Simulation summary

With transition-state theory on rev-vdW-DF2//r2SCAN+rVV10, we obtain for the reaction O-H* + SiMe3Cl → O-SiMe3* + HCl (SiMe3Cl = chlorotrimethylsilane) on amorphous SiO2 with 4.1 OH per nm² (1.45 nm² cell, gas at 10 Pa) (remark: this method missed its lab check on sticking probabilities; one patch of a glass that a learned potential made; the slab has a lower form) an Arrhenius activation energy referenced to the adsorbed state at 250 °C of 1.38 eV, a log10 of the surface reaction rate constant relative to the adsorbed state, k in s⁻¹, T = 250 °C of -2.0, a lg(k_rev/s⁻¹), T = 250 °C of -0.5 and a log10 of the probability of reaction per gas-surface collision at 250 °C of -11.4.